Computed values

CrS2 [P-3m1] by r2SCAN+rVV10 → average QTAIM charge of Cr 1.38 e, average QTAIM charge of S -0.69 e
C31H34Co3O6P3 [P1, #1] by r2SCAN+rVV10 → average QTAIM charge of Co 0.50 e, average QTAIM charge of H 0.06 e, average QTAIM charge of C -0.06 e, average QTAIM charge of P 1.92 e, average QTAIM charge of O -1.22 e
AgPS [Pnma] by r²SCAN → average QTAIM charge of Ag 0.38 e, average QTAIM charge of P 0.37 e, average QTAIM charge of S -0.75 e
RbKCaF4 [I4mm, #107] by r²SCAN → average QTAIM charge of Rb 0.90 e, average QTAIM charge of K 0.90 e, average QTAIM charge of Ca 1.65 e, average QTAIM charge of F -0.86 e
Ag5Ga3 [Immm, #71] by r²SCAN → average QTAIM charge of Ag -0.10 e, average QTAIM charge of Ga 0.17 e
Pd3Ag2Ga8 [P2/m, #10] by r²SCAN → average QTAIM charge of Pd -0.70 e, average QTAIM charge of Ag -0.39 e, average QTAIM charge of Ga 0.36 e
Li2CeThTe4 [P2/m, #10] by r2SCAN+rVV10 → average QTAIM charge of Li 0.91 e, average QTAIM charge of Ce 1.60 e, average QTAIM charge of Th 1.90 e, average QTAIM charge of Te -1.33 e
As2TeSe2 [R3m, #160] by r2SCAN+rVV10 → average QTAIM charge of As 0.47 e, average QTAIM charge of Te -0.03 e, average QTAIM charge of Se -0.45 e
PbCd2MnO6 [P21/c, #14] by r2SCAN+U → average QTAIM charge of Pb 2.13 e, average QTAIM charge of Cd 1.34 e, average QTAIM charge of Mn 2.03 e, average QTAIM charge of O -1.14 e
LaYO2Se [P21/m, #11] by r²SCAN → average QTAIM charge of La 2.04 e, average QTAIM charge of Y 2.16 e, average QTAIM charge of O -1.40 e, average QTAIM charge of Se -1.41 e
Ba9Zn4N [I4/m, #87] by r²SCAN → average QTAIM charge of Ba 0.91 e, average QTAIM charge of Zn -1.58 e, average QTAIM charge of N -1.84 e
TaNiIr [Cmcm] by r²SCAN → average QTAIM charge of Ta 1.61 e, average QTAIM charge of Ni -0.11 e, average QTAIM charge of Ir -1.50 e
ScHfNi4 [F-43m, #216] by r²SCAN → average QTAIM charge of Sc 1.50 e, average QTAIM charge of Hf 1.43 e, average QTAIM charge of Ni -0.73 e
Hf4Fe3Al16 [P4/mmm] by r²SCAN → average QTAIM charge of Hf 1.08 e, average QTAIM charge of Fe -3.95 e, average QTAIM charge of Al 0.47 e
Sr2Ag3Zn [Fmmm, #69] by r²SCAN → average QTAIM charge of Sr 1.39 e, average QTAIM charge of Ag -0.81 e, average QTAIM charge of Zn -0.35 e
Ag2Au2Zn [Cmc21, #36] by r²SCAN → average QTAIM charge of Ag 0.14 e, average QTAIM charge of Au -0.42 e, average QTAIM charge of Zn 0.55 e